Simulation summary

(N2)_i in a-InGaO (In:Ga = 1:2), at a site beside a void where it rests at charge 0 as an N2 molecule, with N bonded to In at 2.55 Å, and N bonded to Ga at 2.12 Å, Fermi level at the conduction band minimum, against N2 gas by HISS (remark: a learned potential made the glass; not checked against measurements; without dispersion; one site in one model) => formation energy of the defect in the 0 charge state 2.15 eV
interstitial N at the coincidence interface of tetragonal MoSi2(110) with β-Si3N4(0001), most stable site, one solute atom per 0.53 nm², matched at 3:1 surface cells, rotated by 29.9°, Si3N4 strained by 3.1% and 2.8% by r2SCAN meta-GGA (remark: an idealized interface, with no sites tried inside the Si3N4) => shortest N-Si distance from the solute 1.71 Å, shortest N-Mo distance from the solute 2.23 Å, Bader charge on the N solute atom -2.16 e, V_Voronoi of the N solute 11.0 Å3